First-principles data

YZn6Ga2 [P4/mmm], La substituting for Y, 1 in 4 / DFT (LDA) / N(E) within ~0.4 eV of E<sub>F</sub>: 0.244 states/eV per atom
Ta<sub>4</sub>Cr<sub>3</sub> [Cmmm] / AM05 / N(E) within ~0.4 eV of E<sub>F</sub>: 0.865 states/eV per atom
scandium monotelluride (ScTe) [P6<sub>3</sub>/mmc], In replacing Sc, 1 of 16 replaced / DFT-PBEsol / N(E) within ~0.4 eV of E<sub>F</sub>: 0.588 states/eV per atom
MoAl5 [C2/c] / DFT (r2SCAN) / N(E) within ~0.4 eV of E<sub>F</sub>: 0.247 states/eV per atom
Fe3Pt2Ni7 [P4/mmm], neutral Ni vacancy (next to 4 Fe, 6 Ni and 2 Pt), 48-atom cell / DFT-PBEsol / N(E) within ~0.4 eV of E<sub>F</sub>: 0.910 states/eV per atom / electron spin polarization in an energy window around E<sub>F</sub>: -53.10 % / M<sub>tot</sub> per cell: 56.37 Bohr magnetons / largest local magnetic moment (spin contribution): 3.043 Bohr magnetons
Fe<sub>6</sub>CoNi<sub>5</sub> [P4/mmm] / DFT (r2SCAN) / N(E) within ~0.4 eV of E<sub>F</sub>: 0.718 states/eV per atom / electron spin polarization in an energy window around E<sub>F</sub>: -63.56 % / largest local magnetic moment (spin contribution): 2.997 Bohr magnetons
SrMg4Ga2 [Cmmm] / DFT-PBEsol / N(E) within ~0.4 eV of E<sub>F</sub>: 0.412 states/eV per atom
Sr<sub>3</sub>ZrFe<sub>2</sub>O<sub>9</sub> [P-3m1], neutral Fe vacancy, 45-atom simulation cell / r2SCAN+rVV10 / N(E) within ~0.4 eV of E<sub>F</sub>: 0.114 states/eV per atom / electron spin polarization in an energy window around E<sub>F</sub>: 49.50 % / M<sub>tot</sub> per cell: 16 Bohr magnetons / largest local magnetic moment (spin contribution): 2.745 Bohr magnetons
Nb<sub>3</sub>Ir<sub>4</sub>Zn [P4/mmm], Ga replacing Zn, 1 of 4 replaced / r2SCAN+SOC / N(E) within ~0.4 eV of E<sub>F</sub>: 0.753 states/eV per atom
LaTi<sub>2</sub>AlO<sub>6</sub> [Pmc2<sub>1</sub>], neutral O vacancy (site 1 of 4), 40-atom simulation cell / BEEF-vdW / N(E) within ~0.4 eV of E<sub>F</sub>: 0.518 states/eV per atom
Rb<sub>3</sub>As<sub>2</sub> [C2/c], neutral H interstitial, 30-atom simulation cell / HISS / N(E) within ~0.4 eV of E<sub>F</sub>: 0.677 states/eV per atom
NbMo<sub>3</sub>W<sub>2</sub>CN<sub>5</sub> [Pm] / DFT (LDA) / N(E) within ~0.4 eV of E<sub>F</sub>: 0.423 states/eV per atom
CaLaAl<sub>2</sub>Si<sub>2</sub> [P-3m1] / hybrid DFT (HSE06) / N(E) within ~0.4 eV of E<sub>F</sub>: 0.337 states/eV per atom
Nb<sub>5</sub>Ag [P2/m] / optB88-vdW / N(E) within ~0.4 eV of E<sub>F</sub>: 0.977 states/eV per atom
Rh<sub>2</sub>PdAl<sub>3</sub> [P4/mmm] / DFT (LDA) / N(E) within ~0.4 eV of E<sub>F</sub>: 0.342 states/eV per atom
MnFe<sub>5</sub>PtPd [Amm2] / DFT-PBEsol / N(E) within ~0.4 eV of E<sub>F</sub>: 0.952 states/eV per atom / electron spin polarization in an energy window around E<sub>F</sub>: -29.00 % / largest local magnetic moment (spin contribution): 3.264 Bohr magnetons
Ir3Pt [P4/mmm] / r2SCAN+rVV10 / N(E) within ~0.4 eV of E<sub>F</sub>: 0.997 states/eV per atom
In4Al2N5As [Cm] / optB88-vdW / N(E) within ~0.4 eV of E<sub>F</sub>: 0.077 states/eV per atom
niobium subcarbide (Nb<sub>2</sub>C) [P-3m1], Mn replacing Nb, 1 of 18 replaced / hybrid DFT (HSE06) / N(E) within ~0.4 eV of E<sub>F</sub>: 0.290 states/eV per atom / electron spin polarization in an energy window around E<sub>F</sub>: 0.69 % / largest local magnetic moment (spin contribution): 3.546 Bohr magnetons
CoGa<sub>2</sub> [P2<sub>1</sub>/m], Cd replacing Ga (11-fold site), 1 of 24 replaced / hybrid DFT (HSE06) / N(E) within ~0.4 eV of E<sub>F</sub>: 0.236 states/eV per atom
Mg<sub>3</sub>Y<sub>3</sub>PdAuCu [P3], neutral Y vacancy, 27-atom simulation cell / DFT-PBEsol (remark: doubtful: the average over energy may be far from the value at the Fermi level itself, and can even change the other way) / N(E) within ~0.4 eV of E<sub>F</sub>: 0.742 states/eV per atom
RuPdGa2 [Fm-3m], neutral Ga-on-Ru antisite, 32-atom cell / MS0 / N(E) within ~0.4 eV of E<sub>F</sub>: 0.423 states/eV per atom
HfZr3Sn2N2 [P3m1] / HSE12s (remark: doubtful) / N(E) within ~0.4 eV of E<sub>F</sub>: 0.417 states/eV per atom
Hf2ReS3Se2Te [Cm] / rev-vdW-DF2 / N(E) within ~0.4 eV of E<sub>F</sub>: 0.251 states/eV per atom